Formula & Space group & observed & Theory & Result \\
\hline
TiSnTe & P4/nmm & - & PBEsol with the coupling to phonons & electronic specific heat coefficient γ 3.05 mJ/(mol K²) \\
K$_3$LuSi$_2$O$_6$(OH)$_2$ & P$\bar{1}$ & - & DFT-r2SCAN & average volume per atom 13 Å³ per atom \\
PbLu2O2 & I4/mmm & - & r²SCAN+rVV10 & E$_{form}$ -2.8 eV/atom \\
La$_3$InB & Pm$\bar{3}$m & - & DFT-r2SCAN & average volume per atom 31 Å³ per atom \\
alpha-titanium monoxide & - & formation enthalpy -542.7 kJ/mol, or -2.812 eV/atom (monoclinic, 298 K) & r²SCAN+rVV10 & E$_{form}$ -2.8 eV/atom \\
Li2Si5O11 & Aem2 & - & r²SCAN+rVV10 & net magnetization 0.0 Bohr magnetons per atom \\
BaB2S4 & I422 & - & DFT-HSE06 & theoretical E$_g$ 3.4 eV \\
NaMgH3 & Pm-3m & - & DFT-r2SCAN & net magnetization 0.0 Bohr magnetons per atom \\